1. Mg2Pt4Si (P4/mmm): r²SCAN V/N 15.5 Å³ per atom
2. K2La(NO3)5·2H2O (Fdd2): r²SCAN V/N 12.8 Å³ per atom